Computed values

NaOH·H2O (space group Pbca) was studied in r2SCAN+rVV10, where its mean Bader charge (Na) equals 0.88 e, its mean Bader charge (O) equals -1.35 e and its mean Bader charge (H) equals 0.61 e.
Within DFT (r2SCAN), La₂CuSi₂ (space group C2/m) is found to have a mean Bader basin volume (La) of 23.8 Å³, a mean Bader basin volume (Cu) of 18.3 Å³ and a mean Bader basin volume (Si) of 24.6 Å³.
Zr₂TiZnC (space group P4/mmm) was studied in DFT (r2SCAN), where its absorption of a small sphere in water (400 to 700 nm) equals 12 μm²/μm³ and its absorption of a small sphere in water (700 to 1350 nm) equals 4.3 μm²/μm³.
BaSr₅Te₆ (space group C2/m) was studied in r2SCAN shifted to the HSE06 gap + SOC, where its calculated onset above band gap equals 0.69 eV, its onset of direct absorption at 10 per μm equals 3.21 eV, its direct absorption at 589 nm equals 0.00 per μm and its efficiency of an ideal solar cell 0.5 μm thick by direct absorption equals 4.8 %.
Within DFT (r2SCAN), Zr₃Ru₅B₂ (space group P4/mbm) is found to have an electrons per atom (filled shells, Zr 4d) of 2.9, a band centre from the Fermi level (filled shells, Zr 4d) of -2.40 eV, an electrons per atom (filled shells, Ru 4d) of 7.3, a band centre from the Fermi level (filled shells, Ru 4d) of -2.46 eV, an electrons per atom (filled shells, B 2p) of 2.4 and a band centre from the Fermi level (filled shells, B 2p) of -3.95 eV.
Ac₂MgZrO₆ (space group P2₁/c) was studied in DFT (r2SCAN), where its field gradient Vzz (Mg) equals -0.102 ×10²¹ V/m², its field gradient's asymmetry (Mg) equals 0.90, its quadrupole coupling size (Mg) equals 0.489 MHz, its highest NQR line (Mg) equals 0.131 MHz, its field gradient Vzz (Ac) equals -24.2 ×10²¹ V/m² and its field gradient's asymmetry (Ac) equals 0.28.
Within DFT (r2SCAN), AlMo₄Se₈ (space group F4̄3m) is found to have an energy above hull of 8 meV/atom, a cohesive energy of 4.31 eV/atom and a density of 6.43 g/cm³.
Ba₄BiInO₈ (space group Cmmm) was studied in DFT (r2SCAN), where its electron density of states mass equals 0.59 m_e, its effective density of conduction states at 300 K equals 1.1e+19 per cm³, its distance to the next conduction band equals 2.40 eV, its hole mass equals 2.3 m_e, its hole density of states mass equals 3.7 m_e and its effective density of valence states at 300 K equals 1.8e+20 per cm³.